- Mg22O27Ti6 in R-3m: DFT (r2SCAN) cell volume per atom 9.5 Å^3/atom
- Sr3As8Te3 in C2/m: r²SCAN+rVV10 cell volume per atom 28.4 Å^3/atom
- Cl2Lu4O10SZr3 in Pm: r²SCAN+rVV10 cell volume per atom 14.2 Å^3/atom
- Ho2Ru2ScSi3 in Cmcm: DFT (PBEsol) cell volume per atom 17.8 Å^3/atom